| formula | space group | system | functional | remark | result | measured |
|---|---|---|---|---|---|---|
| Ba2HfZrO6 | Fm-3m | -3% biaxial strain in the (001) plane | DFT (r2SCAN) | - | density 7.579 g/cm³; mean distance to the nearest neighbour 2.211 Å; shortest distance from Zr to its first shell of neighbours 2.039 Å; longest distance from Zr to its first shell of neighbours 2.144 Å; strain normal to the (001) plane 1.724 % | - |
| Rb$_{2}$NaRhI$_{2}$Br$_{4}$ | C2/m | - | DFT (r2SCAN) | - | mean distance from Br to its nearest neighbour 2.518 Å; mean distance from I to its nearest neighbour 2.714 Å | - |
| LiZnSb | F$\bar{4}$3m | - | AM05 | - | volume 21.3 Å³/atom | - |
| LaHBrI | R3m | under 1.5 GPa pressure | r2SCAN0 | - | computed smallest direct gap 5.396 eV | - |
| Nb5Ga | P2/m | +0.75% uniaxial strain along [100] | r2SCAN+D3(BJ) | - | density of states within about 0.2 eV of the Fermi level 0.819 states/eV per atom | - |
| WMoSiGe$_{3}$ | Cm | - | PBEsol+DMFT | - | computed band gap 0.00 eV | - |
| Mg$_{6}$SnAl | P4/mmm | in the unit cell of Mg$_{6}$GaAl | M06-SX | - | computed band gap 0.00 eV | - |
| CaGaPO | P3m1 | - | DFT-PBEsol | - | computed smallest direct gap 2.296 eV | - |
| cubic ReO$_{3}$ | Pm$\bar{3}$m | under 6 GPa pressure | DFT-PBEsol | - | lattice constant a 3.719 Å; density 7.563 g/cm³; mean distance to the nearest neighbour 1.859 Å; shortest distance from Re to its first shell of neighbours 1.859 Å; longest distance from Re to its first shell of neighbours 1.859 Å; change in volume -2.171 % | ReO3 (Pm-3m) at ambient pressure: density = 7.4 g/cm³; ReO3 (simple cubic, Pm-3m) at ambient pressure: a = 3.734 Å |
| SrAg2O2 | I41/amd | - | DFT (r2SCAN) | - | hole mass (harmonic mean over directions) 0.581 m_e | - |
| Sc$_{2}$Ni$_{2}$Si | Immm | - | vdW-DF2 | doubtful: it includes the strain energy of another functional's geometry | formation energy -0.60 eV/atom | - |
| Ru5GeSi4 | P4/mmm | - | SevenNet-l3i5 (machine-learned potential) | - | lowest optical phonon at the zone centre (negative if imaginary) 44.37 cm⁻¹ | - |
| CaPdCu$_{2}$ | R3m | - | DFT (r2SCAN) | - | density 6.085 g/cm³; mean distance to the nearest neighbour 2.561 Å; lattice constant a 4.231 Å; lattice constant c 14.45 Å; mean distance from the Pd site to its 7 nearest neighbours 2.598 Å | - |
| Ra$_{2}$SO | Imm2 | - | DFT (LDA) | doubtful: it includes the strain energy of another functional's geometry | formation energy -2.23 eV/atom | - |
| Y$_{4}$O | Pm$\bar{3}$m | - | DFT (r2SCAN) | - | formation energy -1.16 eV/atom | - |
| ZrTi$_{4}$VN$_{6}$ | R3 | - | DFT (r2SCAN) | - | density of states within about 0.4 eV of the Fermi level 0.432 states/eV per atom | - |
| Ag$_{2}$CS$_{3}$ | P2$_{1}$/m | - | rVV10 | doubtful: the gap is so narrow that the bands may be crossed or inverted | computed smallest direct gap 0.472 eV | - |
| ZnInGaHfN$_{4}$ | Pm | - | hybrid DFT (HSE06) | - | volume 13.5 Å³/atom | - |
| PbMg$_{4}$Te$_{2}$Se$_{3}$ | Cm | - | PET-MAD-S 1.6 (machine-learned potential) | - | lowest optical phonon at the zone centre (negative if imaginary) 31.70 cm⁻¹ | - |
| Rb$_{2}$SrMgBi$_{2}$ | P$\bar{4}$m2 | - | DFT-PBEsol | - | mean electron effective mass 0.09 m_e | - |
| Mg$_{3}$Zn$_{2}$Se$_{2}$Te$_{3}$ | Imm2 | - | hybrid DFT (HSE06) | - | computed band gap 2.56 eV | - |
| PTaO4 | Cm | - | hybrid DFT (HSE06) | - | mean distance from the P site to its 4 nearest neighbours 1.834 Å | - |
| Ti$_{4}$TaV$_{3}$Mn$_{2}$ | Amm2 | - | DFT-PBEsol | - | volume 14.1 Å³/atom | - |
| MgAgAlTe$_{3}$ | Cm | - | HSE03 | - | volume 32.0 Å³/atom | - |